Q: What does PBEsol ΔSCF on r²SCAN+rVV10 geometries give for a surface Cu atom (bonded to 9 Cu, and to As of the adsorbate; 0.1 Å above the adsorbate-free surface's top heavy atom) beside intact adsorbed AsH3 on bare (111)-oriented copper surface (coverage 1.14 per nm²) (remark: its lab check passed, but had no case like this)?
A: The Cu 2p3/2 binding energy (referenced to the Fermi level, calibrated to one measured line) is 932.98 eV and the Cu 2p3/2 core-level shift with respect to the substrate line is 0.17 eV.